Simulation summary

[r²SCAN] RbAgCdSe2 (I-4m2): compression modulus = 28 GPa
[DFT-LDA] chalcopyrite CdP2Sn, substitutional Ni on the Sn site, site fraction 1/8: substitution energy = 1.3 eV